Relaxed structures from a DFT study of the reaction Si* + 2 Zn(CH3)2(g) → [2 Zn in Si's place]* + Si(CH3)4(g) at a top Si atom (originally bonded to 4 O) on amorphous SiO2 with 1.4 free OH per nm²

They can include metastable forms and reference structures, such as a clean host or a free molecule. Learned potentials proposed many of the starting structures, and made any amorphous part.

A slab (H8O58Si28Zn2), relaxed in r2SCAN+rVV10 with the first 34 atoms held:
96
Lattice="12.0481 0 0 -0.1842 12.0409 0 0 0 30" pbc="T T F"
H 6.495 8.504 6
H 1.397 2.37 6.221
H 5.891 4.253 6.189
H 11.44 11.547 6.235
O 0.269 11.591 6.618
O 0.771 2.226 6.933
O 8.161 3.645 7.092
H 10.633 4.226 7.212
Si 6.606 3.958 7.436
Si 6.571 8.685 7.449
Si 0.771 0.764 7.654
O 7.192 10.182 7.744
H 2.94 4.14 7.884
Si 9.444 3.98 8.027
O 5.941 2.668 8.148
O 7.549 7.546 8.092
O 5.076 8.57 8.086
O 2.237 0.405 8.21
O 6.488 5.182 8.481
O 9.145 0.083 8.704
O 11.695 0.874 8.784
O 9.067 5.368 8.81
O 3.884 10.753 8.875
O 9.703 2.679 8.951
Si 7.654 6.183 8.968
Si 7.948 10.878 9.001
Si 3.326 0.06 9.346
Si 10.2 1.178 9.301
Si 4.285 9.267 9.312
O 8.806 9.659 9.647
O 2.968 8.441 9.835
O 6.863 11.426 10.101
O 5.329 9.28 10.562
O 2.308 11.819 10.685
Si 3.059 4.284 9.37
O 3.139 5.877 9.524
O 4.476 1.131 9.639
Si 5.375 2.45 9.624
O 4.427 3.681 10.034
O 1.827 3.649 10.227
O 6.724 2.318 10.513
O 7.35 6.402 10.549
Si 2.903 7.033 10.602
O 10.349 1.058 10.885
O 1.468 6.857 11.281
Si 9.107 9.456 11.258
O 9.097 3.197 11.644
O 10.539 10.087 11.624
O 11.77 3.166 11.716
O 4.139 7.087 11.654
Si 7.037 11.527 11.701
Si 7.673 2.458 11.781
Si 1.334 3.351 11.756
O 8.977 7.934 11.793
Si 10.454 2.29 11.94
Si 5.024 8.422 11.945
Si 7.657 6.995 12.028
Si 1.978 0.297 12.147
O 7.965 10.283 12.081
O 8.12 0.853 12.205
O 2.006 1.937 12.237
O 0.268 11.861 12.446
O 6.432 7.926 12.536
O 11.432 6.063 12.64
O 5.721 11.785 12.591
O 1.637 4.659 12.699
Si 0.972 6.191 12.676
O 4.187 9.371 12.922
Si 11.217 10.772 12.939
O 6.799 3.027 12.968
O 7.901 5.854 13.165
O 2.777 11.663 13.244
O 10.32 1.644 13.382
O -0.03 9.572 13.687
O 1.446 7.25 13.832
Si 9.065 0.613 13.912
Zn 10.292 5.687 13.905
O 9.98 11.353 13.877
Si 3.516 10.404 13.963
Si 5.937 11.987 14.25
O 7.538 11.643 14.419
Si 7.012 2.654 14.548
Si 1.043 8.664 14.568
O 5.888 1.478 14.792
O 8.439 1.919 14.778
Si 7.707 5.539 14.836
O 2.397 9.56 14.788
O 4.761 11.029 14.845
H 8.547 9.586 14.975
O 6.936 4.125 15.202
O 9.249 5.432 15.306
O 8.777 8.72 15.344
O 6.857 6.714 15.519
H 7.365 7.55 15.558
Zn 10.511 8.59 15.668
O 0.214 8.346 15.911

A slab (H8O58Si28Zn2), relaxed in r2SCAN+rVV10 with the first 34 atoms held:
96
Lattice="12.0481 0 0 -0.1842 12.0409 0 0 0 30" pbc="T T F"
H 6.495 8.504 6
H 1.397 2.37 6.221
H 5.891 4.253 6.189
H 11.44 11.547 6.235
O 0.269 11.591 6.618
O 0.771 2.226 6.933
O 8.161 3.645 7.092
H 10.633 4.226 7.212
Si 6.606 3.958 7.436
Si 6.571 8.685 7.449
Si 0.771 0.764 7.654
O 7.192 10.182 7.744
H 2.94 4.14 7.884
Si 9.444 3.98 8.027
O 5.941 2.668 8.148
O 7.549 7.546 8.092
O 5.076 8.57 8.086
O 2.237 0.405 8.21
O 6.488 5.182 8.481
O 9.145 0.083 8.704
O 11.695 0.874 8.784
O 9.067 5.368 8.81
O 3.884 10.753 8.875
O 9.703 2.679 8.951
Si 7.654 6.183 8.968
Si 7.948 10.878 9.001
Si 3.326 0.06 9.346
Si 10.2 1.178 9.301
Si 4.285 9.267 9.312
O 8.806 9.659 9.647
O 2.968 8.441 9.835
O 6.863 11.426 10.101
O 5.329 9.28 10.562
O 2.308 11.819 10.685
Si 3.032 4.281 9.374
O 4.466 1.141 9.637
Si 5.363 2.461 9.621
O 3.04 5.869 9.582
O 4.416 3.699 10.023
O 1.811 3.6 10.208
O 6.706 2.332 10.513
O 7.319 6.408 10.537
Si 2.862 7.054 10.639
O 10.358 1.062 10.886
Si 9.114 9.448 11.267
O 1.437 6.949 11.37
O 9.083 3.206 11.619
O 11.751 3.189 11.706
Si 1.315 3.346 11.744
O 4.123 7.096 11.667
O 10.554 10.028 11.695
Si 7.05 11.536 11.699
Si 7.666 2.462 11.774
O 8.954 7.922 11.786
Si 10.44 2.306 11.931
Si 5.025 8.424 11.936
Si 7.643 6.979 12.014
Si 1.973 0.29 12.149
O 7.974 10.289 12.078
O 8.123 0.865 12.187
O 1.964 1.93 12.243
O 0.293 11.792 12.483
O 6.426 7.928 12.55
O 5.728 11.791 12.584
O 1.643 4.673 12.658
Si 0.918 6.18 12.706
O 11.391 5.997 12.761
O 4.209 9.39 12.908
O 6.799 3.02 12.97
Si 11.217 10.736 13.015
O 7.802 5.823 13.133
O 2.827 11.71 13.23
O 10.307 1.686 13.385
O -0.041 9.57 13.837
Si 9.075 0.628 13.928
O 1.372 7.201 13.946
Si 3.558 10.446 13.933
O 9.989 11.391 13.887
Zn 10.446 5.437 14.179
Si 5.956 11.999 14.24
O 7.547 11.674 14.405
Si 6.996 2.648 14.551
Si 1.092 8.715 14.636
O 2.452 9.597 14.748
O 5.874 1.477 14.794
O 8.436 1.939 14.796
Si 7.592 5.529 14.777
O 4.796 11.027 14.843
H 6.568 7.504 14.928
O 6.86 4.107 15.207
O 9.081 5.474 15.355
O 6.608 6.661 15.385
O 11.822 4.912 15.719
Zn 0.292 6.587 16.073
O 0.599 8.328 16.123
H 11.208 4.552 16.371

A slab (H8O58Si28Zn2), relaxed in r2SCAN+rVV10 with the first 34 atoms held:
96
Lattice="12.0481 0 0 -0.1842 12.0409 0 0 0 30" pbc="T T F"
H 6.495 8.504 6
H 1.397 2.37 6.221
H 5.891 4.253 6.189
H 11.44 11.547 6.235
O 0.269 11.591 6.618
O 0.771 2.226 6.933
O 8.161 3.645 7.092
H 10.633 4.226 7.212
Si 6.606 3.958 7.436
Si 6.571 8.685 7.449
Si 0.771 0.764 7.654
O 7.192 10.182 7.744
H 2.94 4.14 7.884
Si 9.444 3.98 8.027
O 5.941 2.668 8.148
O 7.549 7.546 8.092
O 5.076 8.57 8.086
O 2.237 0.405 8.21
O 6.488 5.182 8.481
O 9.145 0.083 8.704
O 11.695 0.874 8.784
O 9.067 5.368 8.81
O 3.884 10.753 8.875
O 9.703 2.679 8.951
Si 7.654 6.183 8.968
Si 7.948 10.878 9.001
Si 3.326 0.06 9.346
Si 10.2 1.178 9.301
Si 4.285 9.267 9.312
O 8.806 9.659 9.647
O 2.968 8.441 9.835
O 6.863 11.426 10.101
O 5.329 9.28 10.562
O 2.308 11.819 10.685
Si 3.106 4.301 9.352
O 3.243 5.89 9.481
O 4.48 1.127 9.638
Si 5.378 2.442 9.621
O 4.459 3.683 10.042
O 1.872 3.64 10.177
O 6.728 2.284 10.516
O 7.328 6.413 10.535
Si 2.868 7.012 10.565
O 10.354 1.089 10.898
O 1.383 6.694 11.082
Si 9.103 9.464 11.268
O 9.095 3.246 11.575
O 11.808 3.228 11.62
Si 1.388 3.376 11.71
O 4.07 7.107 11.666
O 10.533 10.083 11.658
Si 7.037 11.547 11.7
Si 7.689 2.489 11.758
O 8.94 7.95 11.792
Si 10.484 2.391 11.853
Si 4.983 8.424 11.947
Si 7.636 6.996 12.013
Si 1.965 0.299 12.141
O 7.966 10.315 12.092
O 8.166 0.888 12.227
O 2.003 1.943 12.22
O 0.244 11.896 12.416
O 6.393 7.911 12.541
O 1.727 4.662 12.644
Si 0.992 6.202 12.604
O 5.729 11.865 12.582
O 4.207 9.405 12.945
O 6.838 3.041 12.968
O 11.531 6.036 13.018
Si 11.239 10.775 12.961
O 7.813 5.825 13.107
O 2.738 11.654 13.254
O 10.34 1.883 13.393
O 1.701 7.417 13.461
O 0.006 9.647 13.751
O 10.001 11.511 13.806
Si 9.025 0.634 13.872
Si 3.463 10.391 13.993
Si 5.906 12.038 14.247
O 7.516 11.739 14.42
Si 1.04 8.549 14.468
Si 7.021 2.711 14.554
Zn 10.312 3.439 14.689
Si 7.96 5.51 14.718
O 5.912 1.54 14.816
O 8.506 2.001 14.802
O 2.368 9.53 14.825
O 4.73 11.085 14.836
O 9.49 5.149 15.033
Zn 11.362 6.152 14.963
H 0.687 3.908 15.204
O 7.044 4.183 15.191
H 6.741 7.314 15.247
O 11.856 4.212 15.445
O 7.473 6.787 15.575
O 0.221 7.741 15.566

A slab (H8O58Si28Zn2), relaxed in r2SCAN+rVV10 with the first 34 atoms held:
96
Lattice="12.0481 0 0 -0.1842 12.0409 0 0 0 30" pbc="T T F"
H 6.495 8.504 6
H 1.397 2.37 6.221
H 5.891 4.253 6.189
H 11.44 11.547 6.235
O 0.269 11.591 6.618
O 0.771 2.226 6.933
O 8.161 3.645 7.092
H 10.633 4.226 7.212
Si 6.606 3.958 7.436
Si 6.571 8.685 7.449
Si 0.771 0.764 7.654
O 7.192 10.182 7.744
H 2.94 4.14 7.884
Si 9.444 3.98 8.027
O 5.941 2.668 8.148
O 7.549 7.546 8.092
O 5.076 8.57 8.086
O 2.237 0.405 8.21
O 6.488 5.182 8.481
O 9.145 0.083 8.704
O 11.695 0.874 8.784
O 9.067 5.368 8.81
O 3.884 10.753 8.875
O 9.703 2.679 8.951
Si 7.654 6.183 8.968
Si 7.948 10.878 9.001
Si 3.326 0.06 9.346
Si 10.2 1.178 9.301
Si 4.285 9.267 9.312
O 8.806 9.659 9.647
O 2.968 8.441 9.835
O 6.863 11.426 10.101
O 5.329 9.28 10.562
O 2.308 11.819 10.685
Si 3.051 4.288 9.372
O 4.469 1.137 9.638
Si 5.369 2.455 9.622
O 3.096 5.878 9.559
O 4.422 3.69 10.029
O 1.821 3.636 10.22
O 6.715 2.325 10.51
O 7.324 6.404 10.538
Si 2.873 7.046 10.626
O 10.36 1.062 10.885
O 1.431 6.889 11.315
Si 9.114 9.449 11.268
O 9.088 3.209 11.619
O 11.755 3.19 11.698
Si 1.318 3.35 11.744
O 4.11 7.105 11.679
O 10.556 10.03 11.694
Si 7.052 11.54 11.7
Si 7.669 2.465 11.774
O 8.956 7.925 11.784
Si 10.443 2.308 11.927
Si 5.025 8.428 11.941
Si 7.645 6.98 12.017
Si 1.973 0.29 12.148
O 7.977 10.294 12.079
O 8.13 0.868 12.189
O 1.967 1.933 12.241
O 6.429 7.932 12.54
O 0.292 11.798 12.48
O 5.731 11.804 12.585
O 1.631 4.658 12.698
Si 0.914 6.182 12.682
O 11.391 5.993 12.767
O 4.213 9.401 12.91
O 6.797 3.027 12.963
Si 11.216 10.74 13.013
O 7.806 5.83 13.139
O 2.824 11.715 13.233
O 10.321 1.691 13.384
O -0.038 9.58 13.839
Si 9.078 0.635 13.924
O 1.408 7.229 13.879
Si 3.56 10.452 13.938
O 9.989 11.397 13.884
Zn 10.487 5.368 14.202
Si 5.958 12.013 14.242
O 7.549 11.684 14.407
Si 7.007 2.664 14.546
Si 1.097 8.712 14.618
O 5.881 1.494 14.794
O 8.444 1.95 14.781
Si 7.626 5.548 14.787
O 2.452 9.603 14.755
O 4.796 11.044 14.845
O 6.888 4.124 15.201
H 6.746 7.571 15.163
H 0.655 4.313 15.263
O 9.118 5.522 15.354
O 6.623 6.654 15.416
O 11.966 4.826 15.618
Zn 0.386 6.514 16.011
O 0.597 8.269 16.089

A slab (H8O58Si28Zn2), relaxed in r2SCAN+rVV10 with the first 34 atoms held:
96
Lattice="12.0481 0 0 -0.1842 12.0409 0 0 0 30" pbc="T T F"
H 6.495 8.504 6
H 1.397 2.37 6.221
H 5.891 4.253 6.189
H 11.44 11.547 6.235
O 0.269 11.591 6.618
O 0.771 2.226 6.933
O 8.161 3.645 7.092
H 10.633 4.226 7.212
Si 6.606 3.958 7.436
Si 6.571 8.685 7.449
Si 0.771 0.764 7.654
O 7.192 10.182 7.744
H 2.94 4.14 7.884
Si 9.444 3.98 8.027
O 5.941 2.668 8.148
O 7.549 7.546 8.092
O 5.076 8.57 8.086
O 2.237 0.405 8.21
O 6.488 5.182 8.481
O 9.145 0.083 8.704
O 11.695 0.874 8.784
O 9.067 5.368 8.81
O 3.884 10.753 8.875
O 9.703 2.679 8.951
Si 7.654 6.183 8.968
Si 7.948 10.878 9.001
Si 3.326 0.06 9.346
Si 10.2 1.178 9.301
Si 4.285 9.267 9.312
O 8.806 9.659 9.647
O 2.968 8.441 9.835
O 6.863 11.426 10.101
O 5.329 9.28 10.562
O 2.308 11.819 10.685
Si 3.058 4.284 9.37
O 3.138 5.877 9.524
O 4.476 1.131 9.639
Si 5.375 2.45 9.624
O 4.427 3.681 10.034
O 1.826 3.649 10.227
O 6.724 2.318 10.513
O 7.35 6.402 10.549
Si 2.903 7.033 10.602
O 10.348 1.058 10.885
O 1.468 6.858 11.282
Si 9.107 9.456 11.258
O 9.097 3.197 11.643
O 10.539 10.088 11.624
O 11.769 3.165 11.716
O 4.139 7.087 11.654
Si 7.037 11.528 11.701
Si 7.673 2.458 11.781
Si 1.334 3.351 11.756
O 8.977 7.934 11.794
Si 10.454 2.29 11.94
Si 5.024 8.421 11.945
Si 7.657 6.994 12.028
Si 1.978 0.297 12.147
O 7.964 10.283 12.081
O 8.12 0.853 12.205
O 2.005 1.937 12.237
O 0.268 11.86 12.446
O 6.432 7.925 12.536
O 11.431 6.061 12.637
O 5.72 11.786 12.59
O 1.637 4.659 12.699
Si 0.971 6.191 12.675
O 4.187 9.371 12.922
Si 11.216 10.772 12.939
O 6.799 3.027 12.968
O 7.901 5.854 13.165
O 2.777 11.663 13.244
O 10.319 1.644 13.383
O -0.031 9.572 13.687
O 1.443 7.249 13.833
Si 9.065 0.613 13.913
Zn 10.292 5.683 13.902
O 9.98 11.353 13.877
Si 3.515 10.404 13.963
Si 5.937 11.987 14.25
O 7.538 11.643 14.418
Si 7.012 2.654 14.548
Si 1.042 8.664 14.568
O 5.887 1.478 14.792
O 8.439 1.918 14.779
Si 7.707 5.537 14.836
O 2.397 9.559 14.787
O 4.761 11.029 14.845
H 8.546 9.587 14.98
O 6.935 4.125 15.202
O 9.25 5.428 15.305
O 8.777 8.723 15.353
O 6.862 6.714 15.521
H 7.371 7.549 15.561
Zn 10.512 8.591 15.672
O 0.215 8.347 15.913
